crystal  space group  theory  result
orthorhombic rhodium monophosphide  Pnma  r2SCAN  ⟨V_Bader⟩(Rh) 14.1 Å3; ⟨V_Bader⟩(P) 13.8 Å3
tetragonal GaRu2Sc  P4/mmm  r2SCAN  real relative permittivity (n² − k²) at 633 nm 2.7; dielectric loss factor ε″ at 633 nm wavelength 12
monoclinic ZnHgAg2F6  P2_1/c  r2SCAN  ⟨V_Bader⟩(Ag) 18.5 Å3; ⟨V_Bader⟩(Hg) 17.3 Å3; ⟨V_Bader⟩(Zn) 8.3 Å3; ⟨V_Bader⟩(F) 12.7 Å3
AlCrRhO6  P42nm  r2SCAN  DOS at E_F 0.26 per eV per atom
Na2Cu3Ge4O12  P-1  r2SCAN  electron effective mass along a direction 17° from [10−1] 1.7 m0; electron effective mass along a direction 9° from [111] 3.5 m0; electron effective mass along a direction 17° from [1−10] 22 m0
AuPS2  Cm  r2SCAN+rVV10  electron effective mass along the b axis 0.22 m0; electron effective mass along a direction 26° from [10−1] 0.38 m0; electron effective mass along a direction 24° from [101] 3.1 m0
monoclinic PtBaAs2  Cm  r2SCAN+rVV10  5p orbital population per Ba atom (occupied states) 6.0; normalized first moment of the occupied Ba 5p projected density of states about E_F -14.17 eV; 5d orbital population per Pt atom (occupied states) 9.0; normalized first moment of the occupied Pt 5d projected density of states about E_F -3.77 eV; 4s orbital population per As atom (occupied states) 1.7; normalized first moment of the occupied As 4s projected density of states about E_F -11.34 eV
triclinic Fe(C4H4N8)(SCN)2·2H2O  P-1  r2SCAN+rVV10  shear elastic modulus 15.9 GPa; Young's modulus 40.1 GPa; Poisson's ratio ν 0.26; density 1.95 g/cm^3; bulk modulus of elasticity 15.0 GPa; universal anisotropy factor A_U 12
tetragonal Zn4AuNi5  P4/mmm  r2SCAN  Ni 3d projected DOS at the Fermi level (states/eV per Ni atom) 0.70; Au 5d projected DOS at the Fermi level (states/eV per Au atom) 0.11; Zn 3d projected DOS at the Fermi level (states/eV per Zn atom) 0.010
rhombohedral ScSr2TeO6  R-3  r2SCAN  magnitude of the O quadrupole coupling constant 4.89 MHz; highest ν_NQR(O) 1.46 MHz
tetragonal Cd2PdRhLi4  P-4m2  r2SCAN  mean Bader charge on lithium atoms 0.85 e; mean Bader charge on rhodium atoms -1.39 e; mean Bader charge on palladium atoms -1.23 e; mean Bader charge on cadmium atoms -0.40 e
hexagonal Ni7Co  P-6m2  r2SCAN  imaginary part of the dielectric constant due to interband transitions at 0.5 eV 58; imaginary part of the dielectric constant due to interband transitions at 0.75 eV 33; imaginary part of the dielectric constant due to interband transitions at 1 eV 33; imaginary part of the dielectric constant due to interband transitions at 1.25 eV 36; imaginary part of the dielectric constant due to interband transitions at 1.5 eV 34; imaginary part of the dielectric constant due to interband transitions at 2 eV 24